Simulation summary

When one Cr atom on free-standing monolayer 1T-ZrS2 with one S vacancy in the upper face (where it lands from above, in a periodic sheet of 47 atoms) is calculated with r²SCAN+rVV10, the highest filled level relative to the vacuum (on the atom's side) is -5.07 eV and the lowest empty level relative to the vacuum (on the atom's side) is -4.81 eV.

We ran DD-r²SCAN on substitutional Tc in diamond cubic silicon [Fd-3m, no. 227] (lowest-energy configuration for each charge state) and found that its transition level above valence band (+1/0) is 0.04 eV, its pressure coefficient of the transition level's height above the valence band (+1/0) is -12 meV/GPa and its pressure coefficient of the transition level's depth below the conduction band (+1/0) is -5 meV/GPa. In experiments on Si (Fd-3m), the defect level below the conduction band is 0.35 eV (for Tc, donor).

We ran ωB97M-V/SMD//B3LYP-D4 on the splitting of the silicon–chlorine bond of Si(SiH3)3–Cl (a cluster mimicking silicon etched with a halogen) by solvent water with assistance from NH3 (microsolvated by 3 extra waters, 1 mol/L etchant, associative route) (remark: this method missed its lab check; in ωB97M-V/SMD it lies below a neighboring minimum, so is no barrier from that side) and found that its Gibbs energy of the second transition state relative to the separated reactants (Si-Cl breaks and 2 H transfers, 25 °C) is 17.3 kJ/mol.

When NbF3 adsorbed on Si-terminated NbSi2(10-12) is calculated with r²SCAN+rVV10//rev-vdW-DF2 (remark: the same calculation in rev-vdW-DF2 missed its lab check; the surface itself rearranges; some starts fell apart, so it may be short-lived), the adsorption energy (negative if bound) is -3.68 eV and the formation energy (against Nb(s), HF(g) and H2(g)) is -4.36 eV.

We ran ωB97M-V//ωB97X-D3(BJ) on the gas-phase negative-ion formation process AgI + e⁻ → I⁻ + Ag (remark: not checked against measurements) and found that its thermochemical threshold energy at 0 K is -0.47 eV.

When a Ga atom (bonded to 4 O; 3.56 Å from the defect) (the lower in shift of 2 such) at an O vacancy holding one H (charge -1; as H on metal; the missing O was bonded to 3 Ga; nearest metals Ga at 1.6 Å, Ga at 1.8 Å, Ga at 2.1 Å, Ga at 3.4 Å and Ga at 3.6 Å) in a-InGaZnO (In:Ga:Zn = 1:3:2) is calculated with DFT (r2SCAN) (remark: not checked against measurements; a learned potential made the glass; metals trap two of the electrons, and in HSE06 such forms are almost never as stable as charge +1; without the cell's charged background, about 0.2 eV higher per unit of positive charge; with the core hole its sign may differ), the initial-state Ga 1s binding-energy shift (relative to its element's mean in the defect-free film) is -0.49 eV and the initial-state Ga 1s binding-energy shift (relative to the same atom without the defect) is -0.12 eV.

When the reaction HfNBr* + H* → HfN* + HBr* on Hf/N-terminated HfN(100) is calculated with rev-vdW-DF2 (remark: this method missed its lab check; the program warned about an electronic state; freeing the products takes more than this barrier; only an estimate, as no saddle converged; a reactant or product has no intact minimum), the activation barrier from the separately adsorbed reactants is 3.04 eV.

When an F atom (bonded to C; one of 6 alike) of intact adsorbed hexafluoroacetylacetone (enol) on amorphous Al2O3 surface at a coverage of 7.2 OH per nm² (areal coverage of 0.90 per square nanometer) is calculated with HSE06 ΔSCF on r²SCAN+rVV10 geometries (remark: its lab check passed, but had no case like this; one small patch, and a learned potential made the glass; the surface is metastable, as it has a lower form), the core-level F 1s binding energy (from the vacuum level of the adsorbate-free surface, calibrated to one measured line) is 693.75 eV.

When decomposition of adsorbed CNH to adsorbed NH and adsorbed atomic carbon on Co/Si-terminated CoSi2(110) is calculated with rev-vdW-DF2, the C-N distance in the transition state (breaking bond) is 2.08 Å, the magnitude of the transition state's imaginary frequency (rigid slab) is 349 cm-1, the net Bader charge on the adsorbate in the transition state is -2.73 e and the zero-point correction to the forward barrier is 0.01 eV.

When an adlayer of cod on Ir(211) (1.82 nm² cell, cod: 1,5-cyclooctadiene) is calculated with RPBE//rev-vdW-DF2 (remark: not checked against measurements), the mean adsorption energy per adsorbate (negative if bound) (0.5 per nm²) is -1.53 eV, the mean adsorption energy per adsorbate (negative if bound) (1.1 per nm²) is -1.44 eV, the mean adsorption energy per adsorbate (negative if bound) (1.6 per nm²) is -1.03 eV, the mean adsorption energy per adsorbate (negative if bound) (2.2 per nm²) is -0.75 eV, the mean adsorption energy per adsorbate (negative if bound) (2.7 per nm²) is -0.48 eV and the mean adsorption energy per adsorbate (negative if bound) (3.3 per nm²) is -0.26 eV.

When an isolated pair of neutral O and Xe atoms (lowest electronic state found, head-on collision, by centre-of-mass energy) is calculated with scalar-relativistic PBE0 (remark: not checked against measurements), the distance of closest approach (at 1000 eV) is 0.4758 Å and the distance of closest approach (at 3000 eV) is 0.3092 Å.

We ran DFT (r2SCAN) on an O atom (bonded to 1 In, 2 Ga and 1 Zn; 3.91 Å from the defect) at an O vacancy (charge 0; the missing O was bonded to 2 In and 2 Zn; nearest metals In at 2.1 Å, In at 2.1 Å, Zn at 2.5 Å, Zn at 2.6 Å and Ga at 3.7 Å) in low-density amorphous InGaZnO4 (5.24 g/cm³) (remark: not checked against measurements; a learned potential made the glass; includes a lasting rearrangement of the glass; with the core hole its sign may differ) and found that its initial-state O 1s binding-energy shift (relative to its element's mean in the defect-free film) is 0.29 eV and its initial-state O 1s binding-energy shift (relative to the same atom without the defect) is -0.47 eV.

We ran r²SCAN-D4//ωB97X-D3(BJ) on the gas-phase dissociative ionization e⁻ + Ge(OH)(dmamp) → Ge(dmamp)⁺ + OH + 2 e⁻ (dmamp: 1-dimethylamino-2-methyl-2-propoxo) (remark: not checked against measurements) and found that its thermochemical threshold energy at 0 K is 9.56 eV.

We ran ωB97M-V//ωB97X-D3(BJ) on the gas-phase dissociation LaCl3(OMe2)⁺ → LaCl3 + Me2O⁺ (remark: not checked against measurements) and found that its dissociation energy at 0 K is 1.36 eV.

We ran LAK on r²SCAN geometries on an O atom (bonded to 2 Ga and 1 Zn; 2.72 Å from the defect) at interstitial H (charge -1; as H on metal; nearest metals Ga at 1.5 Å, Zn at 1.7 Å, Ga at 2.9 Å, Ga at 3.3 Å and Ga at 3.4 Å) in amorphous In-Ga-Zn oxide (In:Ga:Zn = 1:4:1) (remark: such values missed their lab check; a learned potential made the glass; usually not the lowest form at this charge) and found that its quadrupole coupling C_Q of ¹⁷O is 5.22 MHz.

We ran DFT (r2SCAN) on an O atom (bonded to 2 In and 1 Zn; 2.72 Å from the defect) at an O vacancy (charge +2; the missing O was bonded to 3 In and 1 Ga; nearest metals Ga at 2.1 Å, In at 2.3 Å, In at 2.4 Å, In at 2.8 Å and Zn at 2.9 Å) in a-InGaZnO (In:Ga:Zn = 3:2:1) (remark: such values missed their lab check; a learned potential made the glass; includes a lasting rearrangement of the glass) and found that its quadrupole coupling C_Q of ¹⁷O is 5.55 MHz and its field-gradient asymmetry η is 0.30.

We ran ωB97M-V/SMD//B3LYP-D4 with 12 explicit outer waters and a learned potential's vibrations on the aqueous conversion of [Bi(H3SiO4)(H2O)7]²⁺ (dodecahedral, singlet, ligand bound by 1 O, protonated at O ×3) to [Bi(H3SiO4)(H2O)5]²⁺ (pentagonal pyramidal, singlet, ligand bound by 1 O, protonated at O ×3) (balanced by liquid water; ligand, in any protonation state: silicate) (remark: not checked against measurements; unsure by about 10 kJ/mol) and found that its standard Gibbs energy change at 25 °C is 2.0 kJ/mol.

We ran r²SCAN-D4//PBE0-D3(BJ) on the gas-phase reaction Ta(NEt2)5 + NH3 → Ta(NH2)(NEt2)4 + HNEt2 (remark: not checked against measurements; the barrier from the reactants' complex may be much higher) and found that its activation enthalpy at 298 K (one step, from separated reactants) is 28.8 kJ/mol.

We ran PBEsol ΔSCF on r²SCAN+rVV10 geometries on a C atom (bonded to 3 H and C) of intact adsorbed Pt(MeCp)Me3 on clean (001) face of TiSi2 in the C54 structure (areal coverage of 0.64 per square nanometer) (remark: not checked against measurements; the thin slab distorts; the surface is metastable, as it has a lower form; partly dissociated, with a bond stretched by over 18%; at best metastable, as a reacted form is lower) and found that its core-level C 1s binding-energy shift (relative to C bonded to 3 H and C in gaseous Pt(MeCp)Me3, after adding the adsorbate-free surface's work function) is -1.84 eV.

When an O atom (bonded to 5 Zn; 3.43 Å from the defect) at interstitial H (charge -1; as H on metal; nearest metals Ga at 1.6 Å, Zn at 2.0 Å, Zn at 2.8 Å, Zn at 2.9 Å and Zn at 3.1 Å) in amorphous oxide of Ga and Zn in the atomic ratio 1:5 is calculated with DFT (r2SCAN) (remark: such values missed their lab check; a learned potential made the glass; usually not the lowest form at this charge; includes a lasting rearrangement of the glass; the sign means little, as η is near 1), the quadrupole coupling C_Q of ¹⁷O is 1.66 MHz and the field-gradient asymmetry η is 0.92.

We ran ωB97M-V//ωB97X-D3(BJ) on gaseous NbI (name: niobium monoiodide) (remark: a ground state's spin is unsure) and found that its change in the anion's energy on relaxing from the neutral's geometry is -0.16 eV.

We ran r²SCAN+rVV10//rev-vdW-DF2 on the reaction 2 Ni(EtCp)2(g) + SiCl4(g) + 4 H2(g) → Ni2Si(s) + 4 EtCpH(g) + 4 HCl(g) (EtCpH: 1-ethylcyclopentadiene) (remark: this method missed its lab check, putting depositions too far uphill) and found that its electronic reaction energy is 0.38 eV, its reaction free energy with each gas at 1 bar (200 °C) is -0.40 eV, its reaction free energy with each gas at 1 bar (300 °C) is -0.61 eV and its reaction free energy with each gas at 1 bar (400 °C) is -0.83 eV.

We ran ωB97M-V//r²SCAN+rVV10 on the reaction O-[C4H12NSi]* + Hf(NMe2)4 → O-Hf(NMe2)3* + [C4H12NSi]NMe2* (Hf(NMe2)4 = tetrakis(dimethylamido)hafnium) at a full inhibitor layer of bis(dimethylamino)dimethylsilane (bound by SiMe2(NMe2)2 + H* → SiC4H12N* + C2H7N; 2.3 per nm²) on hydroxylated monoclinic ZrO2(-111), with 4.5 bridging OH per nm² (1.33 nm² cell) (remark: not checked against measurements; from a constrained structure, not a true saddle; the reference layer relaxed to a lower form) and found that its transition-state energy (relative to the separated reactants) is 2.96 eV and its activation barrier (from the adsorbed state) is 3.63 eV.

When S substituting for Ti at the coincidence interface of C54 TiSi2(001) with Ru(0001) (one solute atom per 0.79 nm², matched at 1:3 surface cells, rotated by 29.9°, Ru strained by 2% and 1.4%, with a the shortest axis and c the longest) is calculated with DFT (PBEsol) (remark: the same calculation in r2SCAN missed its lab check; an idealized interface, with no sites tried inside the Ru; the conductor would break within itself first), the Rice-Wang change in the work of separation per solute atom (negative if embrittling) (solute on the TiSi2 fracture surface) is -3.35 eV.